Calculated properties

## ZrWN2 [P-6m2], Bi substituting for Zr, 1 in 8
PBEsol results
near-Fermi-level density of states (DOS, window half-width ≈ 0.4 eV): 0.412 states/eV per atom

## wurtz-kesterite Cu2ZnSiS4, sulfur-site bromine (BrS) (site 2 of 4), site fraction 1/16
HSE06 results
a: 6.165 Å
lattice parameter b: 6.434 Å
lattice constant c: 9.865 Å
average nearest-neighbor distance at the 4-coordinate dopant site: 2.615 Å
relative change in volume per atom: 2.731 %

## Mn2Al3Cd9 [C2, no. 5]
r²SCAN results
near-Fermi-level density of states (DOS, window half-width ≈ 0.4 eV): 0.388 states/eV per atom
spin polarisation in the vicinity of the Fermi level: -32.85 %
largest local magnetic moment (spin contribution): 3.737 Bohr magnetons
energy relative to the composition-weighted average of MnAl6 and MnCd6 in their Cmcm forms: 96.10 meV per atom

## HfNbRh6 [P4/mmm, no. 123], neutral hafnium monovacancy (VHf), 32-atom cell, chemical potentials of the pure elements
SOGGA results
remark: doubtful: it includes the strain energy of another functional's geometry
defect formation energy: 6.32 eV

## InGaF6 [R-3, no. 148], indium-site silicon (SiIn), site fraction 1/4
r2SCAN+D3(BJ) results
remark: doubtful
total spin moment per cell: 0.000 Bohr magnetons
largest local magnetic moment (spin contribution): 0.000 Bohr magnetons

## HfSn4Se10 [P-3m1, no. 164]
rVV10 results
G_Hill: 17.80 GPa
VRH Young's modulus: 45.54 GPa
C11: 96.50 GPa
C12: 26.64 GPa

## Ti2V2GeSi [P4mm], neutral Ge vacancy, 24-atom cell, from the pure elements
optB88-vdW results
remark: doubtful: it includes the strain energy of another functional's geometry
defect formation energy: 3.68 eV

## (11-20)-oriented Pb2CdSTe2 surface [P-3m1, no. 164], thickness t = 10.8 Å
LDA results
valence band maximum below the vacuum level: 4.95 eV

## Co4InS8 [F-43m], neutral In-on-S antisite (4-fold site), 26-atom cell, from the pure elements
PBEsol results
defect formation energy: 1.43 eV

## (0 0 1)-oriented GeO2 surface [Pnma, no. 62], thickness t = 12.2 Å
PBEsol results
valence band maximum below the vacuum level: 7.18 eV

## (1 0 0)-oriented MgAgCu2 surface [I4/mmm, no. 139], thickness t = 9.6 Å
LDA results
remark: doubtful: it includes the strain energy of another functional's geometry
surface energy: 1.39 J/m^2

## Ba3BiAsS8 [P3m1, no. 156]
PBEsol results
remark: doubtful: the gap is so narrow that the bands may be crossed or inverted
theoretical band gap E_g: 0.08 eV

## InGeTe3 [P-31m], sheet, 4 layers
rVV10 results
valence band maximum below the vacuum level: 5.30 eV

## Ba2IrO3 [Immm, no. 71]
r2SCAN+D3(BJ) results
near-Fermi-level density of states (DOS, window half-width ≈ 0.2 eV): 0.266 states/eV per atom

## (11-20)-oriented In4GaAsSb4 surface [R3m, no. 160], thickness t = 9.0 Å
HSE06 results
theoretical band gap E_g: 1.27 eV

## (11-20)-oriented Nb4NiInC2 surface [P-6m2, no. 187], thickness t = 7.8 Å
PBEsol results
near-Fermi-level density of states (DOS, window half-width ≈ 0.2 eV): 0.575 states/eV per atom